Calculated properties

- heterostructure of SiO2 on 4H-SiC with (11-20) substrate orientation, C atom (bonded to 1 O at 1.45 Å and 3 Si at 1.86 to 1.92 Å; 2.2 Å from the defect's centre; 0.7 Å into the 4H-SiC from the interface) at a Si dangling bond (backed by three C) with added F (charge 0; 0.2 Å into the 4H-SiC from the interface) in a stack: HSE06 (remark: one small model of the interface) ground-state C partial charge from intrinsic atomic orbitals -0.61 e
- bare β-Ga2O3(010), reaction GaCl3(CO)* + 3 H* (on O) → Ga vacancy holding 3 H + GaCl3(CO)(g) at a top Ga atom (originally bonded to 3 O), 1.37 nm² cell: HSE06-D3(BJ)//r2SCAN+rVV10 (remark: not checked against measurements; a state may be metastable; the surface is metastable, as it has a lower form) energy to desorb the etch product 2.63 eV
- unsupported (110) nanosheet comprising 3 cationic layers of orthorhombic Pca21-HfO2, polar axis along c, clean surfaces: PBEsol on r2SCAN+rVV10 geometries (remark: not checked against measurements) energy of the parent bulk crystal relative to the bulk monoclinic (P21/c) phase 60.0 meV per cation
- stack of 7 MoSe2 monolayers arranged as AbA BcB CaC AbA BcB CaC AbA, sites labeled bottom to top, uppercase for anions and lowercase for cations: rev-vdW-DF2 with spin-orbit coupling (remark: not checked against measurements) share of the CBM partial charge density in layer 4 from the bottom 9 %, share of the CBM partial charge density in layer 5 from the bottom 2 %, share of the CBM partial charge density in layer 6 from the bottom 0.00 %, share of the CBM partial charge density in layer 7 from the bottom 0.00 %